Computed values

- CSi2 (C2/m, monoclinic), As_{Si} (next to 1 C), doped with 6.25% arsenic: GFN1-xTB (tight binding) (remark: doubtful: this method may have relaxed the cell to another structure than the given one) density of states within about 0.4 eV of the Fermi energy 0.165 states/eV per atom
- (11-20)-oriented ordered In0.5Al0.5As0.5Sb0.5 surface (P3m1, trigonal), 13.0 Å slab: GGA-PBEsol electron affinity χ 4.14 eV
- Hf2CO (R-3m, rhombohedral): GGA-PBE density of states within about 0.4 eV of the Fermi energy 0.267 states/eV per atom
- BaCoNiAs2 (barium cobalt nickel arsenide) (I-4m2, tetragonal), (100) surface, 6.1 Å slab: GGA-PBEsol computed energy band gap 0.00 eV
- intermetallic Ir3Ru (Imm2, orthorhombic): GGA-PBE (remark: doubtful: it includes the strain energy of another functional's geometry) enthalpy of mixing ΔH_mix with respect to pure P63/mmc ruthenium and P63/mmc iridium -54.69 meV per atom
- In4N3P (P-43m, cubic), neutral In_{i}, pure-element reservoirs, 32-atom supercell: GGA-PBEsol defect formation enthalpy ΔHf 2.20 eV
- orthorhombic PtSi (Pnma), (001) surface, 11.9 Å film: RPBE density of states within about 0.2 eV of the Fermi energy 0.291 states/eV per atom
- L12 TiNi3 (Pm-3m, cubic): GGA-PBE Poisson's ratio (Hill) 0.290, longitudinal wave speed cL in a polycrystal 6.301 km s⁻¹, transverse acoustic velocity vT in polycrystalline form 3.429 km s⁻¹, elastic Debye temperature θD 501.0 K
- K2Pb2PSb (P3m1), (11-20) surface, 4.4 Å film: HSE06@PBE ionization potential 3.87 eV
- ordered Mg0.5Cd0.25Zn0.25O (R3m, rhombohedral): GGA-PBE lattice constant a 3.103 Å, unit-cell parameter c 30.89 Å, mass per unit volume 5.616 g cm⁻³, average nearest-neighbor distance 2.174 Å, minimum atomic pair distance r_min 2.131 Å
- 1T-vanadium ditelluride (P-3m1, trigonal), two-dimensional (2D) nanosheet, 5 monolayers: PBE+D3(BJ) energy of cleavage 0.66 J/m2
- AlN (F-43m), (110) surface, 6.2 Å film: GGA-PBE electron affinity χ 3.27 eV [expt.: AlN (wurtzite, P63mc): electron affinity 1.9 eV (298 K)]